First-principles data

crystal; space group; theory; average of the 4 shortest interatomic distances from the Tl site [Å]
monoclinic Li2Tl2STe3; C2; r2SCAN; 2.797
monoclinic Sr3Tl2As4; C2/m; PBEsol; 2.789
Tl3SbS3; Cm; r2SCAN; 2.676
CuHg2TlTe4; Cm; r2SCAN; 2.916